| compound | symmetry | method | result |
|---|---|---|---|
| tetragonal sodium lanthanum telluride (NaLa<sub>5</sub>Te<sub>8</sub>) | I-4, No. 82 | DFT (PBEsol) | theoretical minimum direct band gap 1.10 eV |
| orthorhombic BaSb<sub>2</sub>O<sub>6</sub> (barium antimonate) | Cmcm, No. 63 | HSE06 hybrid DFT | theoretical minimum direct band gap 3.40 eV; theoretical E<sub>gap</sub> with SO coupling 3.40 eV |